DFT results

bare Mo(110) versus amorphous SiO2 with 4.1 OH per nm², initial uptake of MoCl5 after the inhibitor trichloro(propyl)silane (100 Pa; a full layer wherever it stays), precursor at 10 Pa by transition-state theory on r2SCAN+rVV10 (no better than guessing on published processes) (remark: this method missed its lab check on sticking probabilities; first steps on ideal surfaces, not a film's selectivity; one patch of a glass that a learned potential made; the limits are for a further step that takes 1 s or no time; the slab has a lower form; this approach missed its lab check on selectivity; uptake on Mo(110) is rough; uptake on SiO2 may be too low) → log10 uptake-rate ratio, Mo(110) over SiO2, at 400 °C (lower bound) 0.3, upper bound of log_10(r_Mo(110)/r_SiO2), r = uptake rate, at 400 °C 1.8